DFT results

Formula  Case  Functional  d_min(Ir–Si), adsorbate Ir to surface Si [angstrom]  Shortest bond between an Ir atom of the adsorbate and an Ir atom of the surface [angstrom]  d_min(C–Si), adsorbate C to surface Si [angstrom]  d_min(C–Ir), adsorbate C to surface Ir [angstrom]  Longest intra-adsorbate C-H bond length [angstrom]  Longest intra-adsorbate Ir-C bond length [angstrom]
Ir(CH2CHCH) adsorbed on Si-terminated IrSi(011) (axes b < a < c) precovered with 2.5 Cl per nm²  1.57 nm² cell  rev-vdW-DF2  2.29  2.65  1.88  2.17  1.10  2.41